Al2Ti3O5 (P1) | r²SCAN+U | volume 10.1 Å³ per atom
K3SnTe3 (C2/m) | r2SCAN meta-GGA | magnetic moment per atom 0.00 μB per atom
MgZn2Se3 (Cc) | r2SCAN meta-GGA | volume 23.9 Å³ per atom
PbIr4Te3 (P63/mmc) | r2SCAN meta-GGA | ρ_calc 13.83 g/cm^3 | energy above the lowest-energy combination of other phases 346 meV/atom | E_coh 4.68 eV/atom | DOS at the Fermi level 0.52 per eV per atom